Calculations on Co on the Mg site (CoMg) in B1 MgO (charge 0, spin 3/2, about D2h symmetry, nucleus: Co with 6 O at 2.12 to 2.13 Å, part of the defect and with the most spin) with HSE06 (remark: transition-metal guests' couplings missed their lab check; the orbital term is left out, and may be large) yield an A_iso(⁵⁹Co) of -169 MHz and a b(⁵⁹Co) (defined by A∥ = a + 2b) of -32.6 MHz. With HSE06, we obtain for Co on Hf's site in HfZrO4 [Pc] (polar orthorhombic phase, Hf and Zr in alternate (001) planes, charge -1, spin 2, about C1 symmetry, nucleus: Co with 6 O at 1.86 to 2.22 Å, part of the defect and with the most spin) (remark: transition-metal guests' couplings missed their lab check; the orbital term is left out, and may be large) an A_iso(⁵⁹Co) of -162 MHz and a b(⁵⁹Co) (defined by A∥ = a + 2b) of 47.0 MHz. With DD-PBE0 on HSE06 geometries, we obtain for Co on the Ti site (CoTi) in anatase (TiO₂) (charge -2, spin 3/2, about C2 symmetry, nucleus: Co with 6 O at 2.02 to 2.13 Å, part of the defect and with the most spin) (remark: transition-metal guests' couplings missed their lab check; the orbital term is left out, and may be large) an A_iso(⁵⁹Co) of -159 MHz and a b(⁵⁹Co) (defined by A∥ = a + 2b) of 27.9 MHz.